Calculated properties

Within r2SCAN+rVV10, a vacuum-separated Hf0.5Zr0.5O2 (001) slab containing 6 cation planes and constructed from the non-centrosymmetric orthorhombic structure (space group Pca2_1) (polar axis along c, alternating Hf and Zr planes, 1 H2O adsorbed on each surface and 1 H⁺ transferred from the positive to the negative surface per 26 Å² cell) (remark: not checked against measurements) is found to have a bond length averaged over cation layer 1 counting inward from the face toward which the polarization points of 2.085 Å, a bond length averaged over cation layer 2 counting inward from the face toward which the polarization points of 2.143 Å, a bond length averaged over cation layer 3 counting inward from the face toward which the polarization points of 2.140 Å, a bond length averaged over cation layer 4 counting inward from the face toward which the polarization points of 2.140 Å, a bond length averaged over cation layer 5 counting inward from the face toward which the polarization points of 2.141 Å and a bond length averaged over cation layer 6 counting inward from the face toward which the polarization points of 2.120 Å. Within r2SCAN+rVV10, a vacuum-separated ZrO2 (111) slab containing 2 cation planes and constructed from the non-centrosymmetric orthorhombic structure (space group Pca2_1) (polar axis ∥ c, 4 (O → 2 F)/46 Å² on each face, +/− faces defined by as-cut P) (remark: not checked against measurements; the film left that phase as it relaxed, and what it became depends on the search; the phase may yet survive in DFT) is found to have a bond length averaged over cation layer 1 counting inward from the face toward which the polarization points of 2.096 Å and a bond length averaged over cation layer 2 counting inward from the face toward which the polarization points of 2.107 Å. Within r2SCAN+rVV10, an unsupported 4-cation-layer HfO2 (211) slab cleaved from the antipolar Pbca phase (Miller indices referred to a 10.0 × 5.2 × 5.0 Å cell, clean surface) (remark: not checked against measurements) is found to have an average bond length in cation layer 1 from the surface (averaged over both surfaces) of 2.110 Å and an average bond length in cation layer 2 from the surface (averaged over both surfaces) of 2.131 Å.